Mg$_{4}$VO$_{5}$ (R$\bar{3}$m); r2SCAN+U; gain of a spin spiral over the lowest collinear order 10.1 meV per magnetic atom; twist of the spin spiral 403 ° per nm; period of the spin spiral 9 Å; angle from collinear of the spiral's nearest spins that turn 60 °